DFT results

compound  case  method  remark  infrared intensity I⊥ (per cell, field perpendicular to the surface plane) [km/mol]
amorphous InGaZnO₄ surface carrying 6.9 × 10¹⁴ OH/cm²  band of the bend of OH bonded to two Zn (the lower in wavenumber of 2 such; one mode per cell) at the reacting site before the step O-AlCl2* + H2O → O-AlCl(OH)* + HCl (earlier: AlCl3 monomer binds at O-H and loses Cl as HCl), 1.2 nm² cell  PBEsol  not checked against measurements; one small patch, and a learned potential made the glass  0.3
α-quartz SiO₂(101̄0) with 7.6 vicinal silanols per nm²  band of the bend of OH bonded to Si (6 modes per cell) at the reacting site before the step O-H* + HfCl4 → O-HfCl3* + HCl, 1.3 nm² cell  PBEsol  not checked against measurements  150